First-principles data

Calculations on the 99Ru Mössbauer spectrum of Ru3Ga2Ge (Cmmm) with r²SCAN yield an average isomer shift relative to Ru metal of -0.61 mm/s.

Calculations on the 99Ru Mössbauer spectrum of orthorhombic Ge5 Pr2 Ru3 (Ibam) with r²SCAN yield an average isomer shift relative to Ru metal of -0.46 mm/s.

With r²SCAN, we obtain for the 99Ru Mössbauer spectrum of C14 Laves phase SmRu2 an average isomer shift relative to Ru metal of 0.12 mm/s.

Calculations on the 99Ru Mössbauer spectrum of tetragonal Rh4 Ru5 (I4/mmm) with r²SCAN yield an average isomer shift relative to Ru metal of 0.00 mm/s.

Calculations on the 99Ru Mössbauer spectrum of tetragonal Pt1 Ru3 Si4 Y2 (P-4m2) with r²SCAN yield an average isomer shift relative to Ru metal of -0.31 mm/s.

Calculations on the 99Ru Mössbauer spectrum of cubic Ru7 Si6 Zr4 (Im-3m) with r²SCAN yield an average isomer shift relative to Ru metal of -0.18 mm/s.

Calculations on the 99Ru Mössbauer spectrum of monoclinic B5 Ba2 Ru3 (C2) with r²SCAN yield an average isomer shift relative to Ru metal of -0.09 mm/s.

With r²SCAN, we obtain for the 99Ru Mössbauer spectrum of triclinic Fe1 Ru3 V1 (P-1) an average isomer shift relative to Ru metal of 0.08 mm/s.

With r²SCAN, we obtain for the 99Ru Mössbauer spectrum of ZrRu6Ga5 (Cmmm) an average isomer shift relative to Ru metal of -0.53 mm/s.

Calculations on the 99Ru Mössbauer spectrum of monoclinic La1 Ru2 Sn2 Y1 (Cm) with r²SCAN yield an average isomer shift relative to Ru metal of -0.37 mm/s.

Calculations on the 99Ru Mössbauer spectrum of V5Ru6In (Immm) with r²SCAN yield an average isomer shift relative to Ru metal of -0.08 mm/s.

Calculations on the 99Ru Mössbauer spectrum of orthorhombic La3 Ru4 Si12 (Cmce) with r²SCAN yield an average isomer shift relative to Ru metal of -0.34 mm/s.

Calculations on the 99Ru Mössbauer spectrum of TaV6Ru5 (Immm) with r²SCAN yield an average isomer shift relative to Ru metal of 0.09 mm/s.

With r²SCAN, we obtain for the 99Ru Mössbauer spectrum of tetragonal Mg1 Ru4 V3 (P4/mmm) an average isomer shift relative to Ru metal of 0.00 mm/s.

Calculations on the 99Ru Mössbauer spectrum of CoRu4Ga5 (P4/mmm) with r²SCAN yield an average isomer shift relative to Ru metal of -0.58 mm/s.

Calculations on the 99Ru Mössbauer spectrum of hexagonal P4 Pd1 Ru6 (P-6m2) with r²SCAN yield an average isomer shift relative to Ru metal of -0.45 mm/s.

Calculations on the 99Ru Mössbauer spectrum of monoclinic Ru6 Ta5 Zr1 (P2/m) with r²SCAN yield an average isomer shift relative to Ru metal of -0.02 mm/s.

Calculations on the 99Ru Mössbauer spectrum of orthorhombic P2 Ru3 Ta1 (Pmc21) with r²SCAN yield an average isomer shift relative to Ru metal of -0.44 mm/s.

Calculations on the 99Ru Mössbauer spectrum of orthorhombic Ir1 O8 Ru3 (Immm) with r²SCAN yield an average isomer shift relative to Ru metal of -0.26 mm/s.

With r²SCAN, we obtain for the 99Ru Mössbauer spectrum of Hf2Ru3Sb2 (R3m) an average isomer shift relative to Ru metal of -0.51 mm/s.

With r²SCAN, we obtain for the 99Ru Mössbauer spectrum of Sr3CaRu2O9 (P21/c) an average isomer shift relative to Ru metal of 0.07 mm/s.

With r²SCAN, we obtain for the 99Ru Mössbauer spectrum of Hf5Ru4In (P4/mmm) an average isomer shift relative to Ru metal of -0.05 mm/s.

Calculations on the 99Ru Mössbauer spectrum of triclinic As4 Ru1 (P-1) with r²SCAN yield an average isomer shift relative to Ru metal of -0.49 mm/s.

Calculations on the 99Ru Mössbauer spectrum of tetragonal Ru4 Y5 Zn1 (P4/mmm) with r²SCAN yield an average isomer shift relative to Ru metal of -0.17 mm/s.